pristine tungsten (110) substrate, surface W atom (bonded to 10 W, and to N of the adsorbate; 0.1 Å above the adsorbate-free surface's top heavy atom) beside intact adsorbed pyrrole, adsorbate coverage of 0.88 per nm² by r2SCAN+rVV10 -> lower end of the W–W bond-length range 2.70 Å, longest W–W bond 3.22 Å, surface–adsorbate W–N bond length 2.21 Å